According to r2SCAN shifted to the HSE06 gap + spin-orbit coupling, YIrH6 in R-3m has a refractive index at 589 nm (across c) of 2.61 and a refractive index at 589 nm (along c) of 2.68.

At the r²SCAN level, orthorhombic Zn$_9$Ru$_2$La$_3$ in No. 71 shows an interband ε2 (3 eV) of 11 and an interband ε2 (5 eV) of 6.2.